Simulation summary

Compound; Symmetry; Theory; Remark; Mixing energy relative to V5Ru3 and V5Fe3 in the Cmmm structure [meV atom⁻¹]
V5FeRu2; Cmmm; DFT (r2SCAN); doubtful: the cells may be in different spin or electronic states, so their differences needn't come from the stated change; 37.81